{"formula": "GdIr₂", "sg": "Fd-3m", "xc": "r2SCAN", "n(Gd 5d) per atom summed over filled states": 2.2, "occupied Gd 5d band center relative to the Fermi level [eV]": -3.03, "n(Gd 4f) per atom summed over filled states": 7.1, "occupied Gd 4f band center relative to the Fermi level [eV]": -4.97, "n(Ir 5d) per atom summed over filled states": 7.9, "occupied Ir 5d band center relative to the Fermi level [eV]": -2.98}